compound  case  functional  remark  result
BF adsorbed on Ru(0001)  -  r2SCAN+rVV10//rev-vdW-DF2  the same calculation in rev-vdW-DF2 missed its lab check  E_f [BH₃(g)/HF(g)/H₂(g) reference] -3.04 eV
SiH3 adsorbed on Mo(110) precovered with 3.6 Br per nm²  1.12 nm² cell  r2SCAN+rVV10//rev-vdW-DF2  the same calculation in rev-vdW-DF2 missed its lab check on clean surfaces; an adsorbed state may be short-lived  E_f (vs. SiH₄(g), H₂(g)) -2.30 eV; change in adsorption energy relative to the clean surface (positive = weaker binding) 0.06 eV
low-density amorphous InGaZnO₄ (4.75 g/cm³) with one O atom replaced by N  O position with an original first shell of Ga at 1.83 Å, Zn at 2.00 Å and In at 2.06 Å, EC − EF = 0, w.r.t. ½N₂ and ½O₂  hybrid DFT (HSE06)  a learned potential made the glass; not checked against measurements, and a related check on crystals missed; a single hole may be bound too weakly; one site in one model  formation energy at charge 0 4.40 eV